Calculations on Rb2KAsO4 (I-42m) with r2SCAN yield an energy of formation of -1.78 eV/atom.
With r2SCAN+rVV10, we obtain for RbSbSe<sub>2</sub> (P-1, #2) an elastic constant (C44) of 7.6 GPa, an elastic constant (C55) of 9.6 GPa, an elastic constant (C66) of 9.7 GPa, an elastic constant (C14) of -0.1 GPa, an elastic constant (C15) of 1.7 GPa and an elastic constant (C16) of 2.3 GPa.
With r2SCAN, we obtain for AgGa (Pnma, #62) a states at the Fermi level per eV per atom of its element (Ag 4d) of 0.045, a states at the Fermi level per eV per atom of its element (Ga 4s) of 0.077 and a states at the Fermi level per eV per atom of its element (Ga 4p) of 0.28.
With r2SCAN+U, we obtain for Na<sub>4</sub>LiCoF<sub>8</sub> (Cmmm, #65) an energy above hull of 36 meV/atom and a density of 2.77 g/cm³.